Computed values

| Crystal | System | Theory | Remark | Result |
|---|---|---|---|---|
| N on O's site in amorphous Ga-Zn oxide (Ga:Zn = 5:1) | mean over sites | HISS | a learned potential made the glass; not checked against measurements, and a related check on crystals missed; the sites that gave a value needn't be typical | O vacancy filling energy relative to ½N2 (q = +2 empty, q = -1 filled, EF at the CBM, negative if exothermic) -3.44 eV |
| fluorine incorporated in place of oxygen in an amorphous In-Ga-O network (In-to-Ga ratio of 1 to 5) | at an O site originally bonded to Ga at 1.84 Å, Ga at 1.90 Å, Ga at 1.98 Å | DD-PBE0 | a learned potential made the glass; not checked against measurements; one site in one model | O vacancy filling energy relative to ½F2 (q = +2 empty, q = +1 filled, EF at the CBM, negative if exothermic) -4.22 eV |
| chlorine incorporated in place of oxygen in an amorphous Ga-Zn-O network (Ga-to-Zn ratio of 2 to 1) | at an O site originally bonded to Ga at 1.82 Å, Ga at 1.84 Å, Zn at 1.95 Å | HSE06 | a learned potential made the glass; not checked against measurements; one site in one model | O vacancy filling energy relative to ½Cl2 (q = 0 empty, q = +1 filled, EF at the CBM, negative if exothermic) -1.07 eV; O vacancy filling energy relative to ½Cl2 (q = +2 empty, q = +1 filled, EF at the CBM, negative if exothermic) -2.24 eV |
| fluorine incorporated in place of oxygen in an amorphous In-Zn-O network (In-to-Zn ratio of 1 to 3) | at an O site originally bonded to Zn at 1.95 Å, Zn at 2.00 Å, Zn at 2.03 Å, In at 2.05 Å | DD-PBE0 | a learned potential made the glass; not checked against measurements; one site in one model; includes a lasting rearrangement of the glass | O vacancy filling energy relative to ½F2 (q = 0 empty, q = +1 filled, EF at the CBM, negative if exothermic) -3.98 eV |
| Cl on O's site in amorphous In-Ga-Zn oxide (In:Ga:Zn = 4:1:1) | mean over sites | DD-PBE0 | a learned potential made the glass; not checked against measurements; the sites that gave a value needn't be typical | O vacancy filling energy relative to ½Cl2 (q = +2 empty, q = +1 filled, EF at the CBM, negative if exothermic) -1.42 eV |
| a-InGaZnO (In:Ga:Zn = 1:1:2) with one O atom replaced by Cl | mean over sites | r2SCAN | a learned potential made the glass; not checked against measurements; the sites that gave a value needn't be typical | O vacancy filling energy relative to ½Cl2 (q = 0 empty, q = +1 filled, EF at the CBM, negative if exothermic) -2.25 eV |
| fluorine incorporated in place of oxygen in an amorphous Ga-Zn-O network (Ga-to-Zn ratio of 1 to 5) | at an O site originally bonded to Ga at 1.87 Å, Zn at 2.02 Å, Zn at 2.03 Å, Zn at 2.12 Å | HISS | a learned potential made the glass; not checked against measurements; one site in one model; includes a lasting rearrangement of the glass | O vacancy filling energy relative to ½F2 (q = 0 empty, q = +1 filled, EF at the CBM, negative if exothermic) -5.05 eV |